Q: What does r2SCAN give for La2Cu2Ge3 [Cmcm]?
A: The formation energy is -0.7 eV/atom.